First-principles data

Substitutional Co on the Ge site in zinc-blende GeSi (ordered approximant, zero net defect charge, unpaired electrons: 1) was studied in PBEsol (remark: rough, as its electronic state depends on the k-points), where its smallest eigenvalue of the on-site force-constant matrix of Co equals 13.4 eV/Å², its intermediate principal on-site spring constant k$_{mid}$ of cobalt equals 13.4 eV/Å² and its Co self-force constant along the stiffest principal axis equals 15.9 eV/Å².